Simulation summary

ZrSn4S2Se8 (Cm) by SevenNet-0+D3(BJ) (machine-learned potential) -> bulk modulus 31 GPa
3R-GaSe, Re substituting for Se (site 2 of 2), sublattice concentration 1/14 by r²SCAN (remark: doubtful: differences from other cells or methods may come from unequal k-meshes, smearings or other settings) -> largest spin moment on one atom 2.271 μB
tetragonal rubidium silver bromide RbAgBr3 (No. 87) by LDA (remark: doubtful: it includes the strain energy of another functional's geometry) -> formation energy -1.1 eV/atom
monoclinic molybdenum tungsten oxide MoW3O12 (No. 8) by rev-vdW-DF2 (remark: doubtful) -> hole mass (harmonic mean over directions) 1.764 m_e
tetragonal hafnium germanide Hf2Ge (No. 140) by r²SCAN -> density of states within about 0.2 eV of the Fermi level 0.367 states/eV per atom
Sn2S3Se, Bi substituting for Se in a sheet, 1 in 6 by r²SCAN+D3(BJ)-ATM -> calculated widest gap near the Fermi level 0.419 eV, calculated gap between filled and empty levels 0.419 eV
tetragonal lanthanum zinc nickel germanide LaZnNiGe2 (No. 119), (100) facet, 6.2 Å slab by r²SCAN+rVV10 -> surface energy 1.5 J/m2
trigonal Pb2FeC6N6 (No. 147), two-dimensional structure, number of layers: 1 by r²SCAN -> electron affinity 0.8 eV
4Hb-TaSe2, Br substituting for Se (site 2 of 2), sublattice concentration 1/32 by r²SCAN+D3(BJ) -> lattice constant a 3.465 Å, lattice constant c 25.33 Å, change in volume per atom 0.415 %
orthorhombic Zn4CdSeTe4 (No. 44), (100) facet, 6.4 Å slab by HSEsol -> electron affinity 3.4 eV
orthorhombic molybdenum cobalt germanide MoCoGe (No. 62), (001) facet, 6.9 Å slab by HSE -> work function 4.5 eV
TiSn4S2Se8 (P3m1), neutral Se-on-S antisite (site 1 of 2), 60-atom cell, from the pure elements by rVV10 (remark: doubtful: the cells may differ in a second way, such as a distortion that only some of them made, so their differences needn't come from the stated change) -> formation energy 0.2 eV